| Formula | System | Theory | max. C-C bond length (adsorbate) [angstrom] | Maximum C-F bond length within the adsorbate [angstrom] |
|---|---|---|---|---|
| Ru(hfac)2(CO)2 adsorbed on Ru(0001) precovered with 3.8 NH per nm² | 1.59 nm² cell, hfac: hexafluoroacetylacetonate | rev-vdW-DF2 | 1.54 | 1.39 |